Simulation summary

We ran r2SCAN on SrMg2Pd2 (I4/mmm) and found that its ε2^inter(0.5 eV) is 70, its ε2^inter(0.75 eV) is 47, its ε2^inter(1 eV) is 30, its ε2^inter(1.25 eV) is 20, its ε2^inter(1.5 eV) is 14 and its ε2^inter(2 eV) is 7.5. We ran r2SCAN+rVV10 on AuBi3 (P21/m) and found that its elastic stiffness constant C44 is 32.3 GPa, its elastic stiffness constant C55 is 14.9 GPa, its elastic stiffness constant C66 is 13.7 GPa, its elastic stiffness constant C15 is 0.2 GPa, its elastic stiffness constant C25 is -0.2 GPa and its elastic stiffness constant C35 is 1.9 GPa. We ran r2SCAN on Y2IrO6 (P42/mnm) and found that its critical temperature for antiferromagnetic order is 58 K, its MFA critical temperature Tc is 137 K, its ΘCW is -219 K, its energy span of the magnon dispersion is 31 meV and its maximum magnon propagation speed is 16 km/s. When Ba3Au2P4 (C2/m) is calculated with r2SCAN+rVV10, the average QTAIM atomic volume of Ba is 25.8 Å3, the average QTAIM atomic volume of Au is 25.7 Å3 and the average QTAIM atomic volume of P is 23.2 Å3. When Ba2Ta3WO12 (R-3m) is calculated with r2SCAN+U, the B/G is 1.30, the longitudinal sound velocity is 5.41 km/s, the shear sound velocity is 3.33 km/s, the average speed of sound is 3.68 km/s, the θ_Debye is 438 K and the minimum lattice contribution to the thermal conductivity is 1.1 W/(m·K). When MgCdSe2 (Cm) is calculated with r2SCAN+rVV10, the calculated band gap is 2.06 eV. We ran r2SCAN+U on FrZnMnF6 (Imma) and found that its ΔHf is -2.84 eV per atom. We ran r2SCAN on Cs2PaF7 (C2/c) and found that its elastic stiffness constant C11 is 54.8 GPa, its elastic stiffness constant C12 is 25.0 GPa, its elastic stiffness constant C13 is 26.8 GPa, its elastic stiffness constant C22 is 59.2 GPa, its elastic stiffness constant C23 is 20.7 GPa and its elastic stiffness constant C33 is 55.7 GPa. We ran r2SCAN on SrZnAs2 (Pnma) and found that its avg. Bader charge (Sr) is 1.42 e, its avg. Bader charge (Zn) is 0.50 e and its avg. Bader charge (As) is -0.96 e. When Rb3Se2S (P-62m) is calculated with r2SCAN+rVV10, the VB1–VB2 splitting is 0.00 eV. When BiPd2Se3 (P-3m1) is calculated with r2SCAN, the intensity reflection coefficient at 450 nm is 56 %, the intensity reflection coefficient at 550 nm is 58 %, the intensity reflection coefficient at 633 nm is 60 % and the intensity reflection coefficient at 650 nm is 61 %. When Ca4CuAu3 (Pmm2) is calculated with r2SCAN, the Fermi-level density of states g(EF) in the presence of SOC is 0.57 per eV per atom. We ran r2SCAN on Sr2PH (P21/c) and found that its ΔHf is -1.07 eV per atom. We ran r2SCAN+rVV10 on CrV2Se6 (C2/m) and found that its avg. Bader charge (Cr) is 1.19 e, its avg. Bader charge (V) is 1.40 e and its avg. Bader charge (Se) is -0.67 e. We ran r2SCAN on NpPtGa5 (P4/mmm) and found that its Pt–Ga nearest-neighbor distance is 2.57 angstrom, its minimum Ga–Ga interatomic distance is 2.78 angstrom and its Np–Ga nearest-neighbor distance is 2.98 angstrom. When Y2PdTe (R-3m) is calculated with r2SCAN+rVV10, the Te 5p electron count per atom (filled states) is 4.6 and the EF-referenced center of mass of the occupied Te 5p partial DOS is -3.66 eV.